Computed values

Co$_2$Al$_5$ (P6$_3$/mmc, No. 194) / r²SCAN+rVV10 / spin moment of Co 0.00 μB